Calculated properties

formula, case, method, remark, "log10 of the frequency factor in s⁻¹ at 900 °C, zero-point term included"
"a-SiCN:H (39 at.% H, Si36N22C28H54)", "reaction Si-H + CH3OH → Si-OCH3 + H2 of one molecule with one Si-H bond, at one 1.5 Å Si–H bond selected for a low transition-state energy, attacked Si coordinated by 2 H, 1 N and 1 C, leaving H by 1 Si", transition-state theory on r2SCAN+rVV10, not checked against measurements; the glass is a bond-switching model; no tunnelling or back reaction, 11.2